Computed values

| Formula | Space group | Case | Theory | Remark | Formation energy E_f [eV] |
|---|---|---|---|---|---|
| Ga8Se5Te3 | Pm | neutral Cu_i, relative to the pure elements, supercell of 32 atoms | rVV10 | doubtful | 1.4 |
| Pd2Au3AgIn3 | P-62m | neutral In-on-Au antisite, 27-atom cell, from the pure elements | vdW-DF-C09 | doubtful: it includes the strain energy of another functional's geometry | -0.1 |
| BSn3Zr5 | P6_3/mcm | neutral V_Sn, relative to the pure elements, supercell of 36 atoms | r2SCAN | - | 3.7 |
| GaInSe2 | P3m1 | neutral V_Se (site 4 of 4), relative to the pure elements, supercell of 32 atoms | PET-OMat-S+D3(BJ) (machine-learned potential) | - | 3.0 |
| C15 ytterbium dialuminide | - | neutral V_Al, supercell of 24 atoms, under ytterbium-rich conditions | HSE06 | doubtful: it includes the strain energy of another functional's geometry | 1.0 |
| Cd4Hg2Se3Te3 | P3m1 | neutral Te interstitial, 36-atom cell, from the pure elements | r2SCAN | - | 1.7 |
| PdPt14Ru | P4/mmm | neutral Pd_Pt (site 5 of 5), relative to the pure elements, supercell of 32 atoms | PET-OMat-S (machine-learned potential) | - | -0.1 |
| Ge3Ir4La2Zn | P-4m2 | neutral Ge_Ir (site 1 of 3), relative to the pure elements, supercell of 30 atoms | MACE-MPA-0 (machine-learned potential) | - | 1.3 |